crystal	space group	case	method	remark	result
baddeleyite (zirconium dioxide)	-	Hf incorporated on the Zr sublattice complexed with Y incorporated on the Zr sublattice, charge +1, spin 1, about C1 symmetry, nucleus: Zr with 7 O at 2.09 to 2.18 Å, 2.18 Å from the atom with the most spin	PBEsol on HSE06 geometries	the sign means little, as η is near 1	⁹¹Zr quadrupole coupling constant C$_Q$ 20.4 MHz
polar orthorhombic hafnia	No. 29	C incorporated on the O sublattice complexed with Zr incorporated on the Hf sublattice, charge +1, spin 1/2, on the O site with 4 Hf at a mean 2.18 Å, about C1 symmetry, nucleus: Zr with 7 O at 1.97 to 2.80 Å and 1 C at 2.25 Å, part of the defect, 2.25 Å from the atom with the most spin	DD-PBE0 on HSE06 geometries	the electron may be partly the host's own	⁹¹Zr quadrupole coupling constant C$_Q$ 49.5 MHz; N↑ − N↓ in the atom's Voronoi cell 0.001 electrons
zircon (ZrSiO$_4$)	-	Al incorporated on the Si sublattice complexed with P incorporated on the Si sublattice, charge +1, spin 1/2, about Cs symmetry, nucleus: Zr with 8 O at 2.07 to 2.30 Å, 2.23 Å from the atom with the most spin	PBEsol on HSE06 geometries	-	⁹¹Zr quadrupole coupling constant C$_Q$ 11.3 MHz; N↑ − N↓ in the atom's Voronoi cell -0.009 electrons
ordered Hf$_{0.5}$Zr$_{0.5}$O$_2$	No. 7	W incorporated on the Hf sublattice, polar orthorhombic phase, Hf and Zr in alternate (001) planes, charge -2, spin 1, about C1 symmetry, nucleus: Zr with 7 O at 2.06 to 2.33 Å and 1 W at 2.87 Å, 2.87 Å from the atom with the most spin	r2SCAN on HSE06 geometries	not checked against measurements; this charge is never the stable one	⁹¹Zr quadrupole coupling constant C$_Q$ 27.2 MHz